First-principles data

crystal  system  theory  remark  net Ir loading per cycle at T = 100 °C [atoms/nm²]
ABC-type thermal ALD of Ir on Ir(111) (A = Ir(CH2CHCH2)3, B = O2, C = CH3OH)  doses: 10 Pa for 2 s then 100 Pa for 10 s then 100 Pa for 10 s, with 5 s purges  a mean-field microkinetic model on rev-vdW-DF2 (worse than guessing on published processes)  this model missed its lab check; the precursor already loosens a ligand as it lands; the model has no sink for the precursor's carbon, so any that stays limits growth; self-limited growth, with solid C favoured; not yet steady  0.39